## atomic O coadsorbed with 16.9 preadsorbed Si atoms per nm² on Mo(110), 1.12 nm² surface supercell
RPBE//rev-vdW-DF2 results
remark: the same calculation in rev-vdW-DF2 missed its lab check on clean surfaces; the surface itself rearranges; the layer rearranges into a higher form than its reference, and a lower one may exist
formation energy (against H2O(g) and H2(g)): -0.68 eV
change in adsorption energy from the clean surface (positive if weaker): 0.73 eV

## cyclo[C(C(CH)(CH3))CHCHC(CH2)CHCH] adsorbed on Ru(10-11)
optB88-vdW//rev-vdW-DF2 results
remark: the same calculation in rev-vdW-DF2 missed its lab check
formation energy (against CH4(g) and H2(g)): 6.60 eV

## oxygen interstitial in low-density a-InGaZnO4 with a density of 5.53 g cm⁻³, at a site where it rests at charge 0 as a peroxide ion, with O bonded to Zn at 2.05 Å, Zn at 2.05 Å, Zn at 2.35 Å, and O bonded to Zn at 2.14 Å, In at 2.20 Å, In at 2.26 Å, Fermi level at the conduction band minimum, against ½O2
r2SCAN results
remark: a learned potential made the glass; not checked against measurements, and a related check on crystals missed; one site in one model
formation energy (charge 0): 0.86 eV
formation energy (charge -2): -0.79 eV